DFT results

Task: estimate the DFT (r2SCAN) result for a Si vacancy near the interface of pseudomorphic Si0.5Ge0.5 on Si(001) (4.8 Å into the Si from interface 1, at a site bonded to 4 Si) (remark: one site in one model; one charge is only metastable; the same calculation in HSE06 missed its lab check).
Answer: transition level above valence band of Si0.5Ge0.5 (+1/0) -0.36 eV

Task: estimate the HISS result for interstitial H near the interface of SiO2 on relaxed Si0.5Ge0.5(001) (depth 1.0 Å in amorphous SiO2 measured from interface 2, bonds to 1 Ge and 1 Si in the +1 charge state and to 1 Si in the -1 state) (remark: one site in one model; a metastable level in HSE06; the same calculation in HSE06 missed its lab check).
Answer: transition level above valence band of Si0.5Ge0.5 (+1/0) 0.77 eV and transition level above valence band of Si0.5Ge0.5 (0/-1) 0.87 eV

Q: What does hybrid DFT (HSE06) give for H_i near the HfO2/SiO2/Si0.5Ge0.5(001) interface (Si0.5Ge0.5 strained to Si) (a-SiO2, 1.3 Å from interface 1 = upper Si0.5Ge0.5(001) surface in contact with SiO2, 1-fold Si-bonded in the +1 state, 1-fold in the -1 state) (remark: one site in one model; one charge is only metastable; its rebonding leaves an atom further out short of a bond; this method missed its lab check)?
A: The transition level above valence band of Si0.5Ge0.5 (0/-1) is -0.20 eV, the transition level below conduction band of Si0.5Ge0.5 (0/-1) is 0.93 eV, the transition level above valence band of amorphous SiO2 (0/-1) is 4.20 eV, the transition level below conduction band of amorphous SiO2 (0/-1) is 3.28 eV, the transition level above valence band of amorphous HfO2 (0/-1) is 3.51 eV and the transition level below conduction band of amorphous HfO2 (0/-1) is 2.04 eV.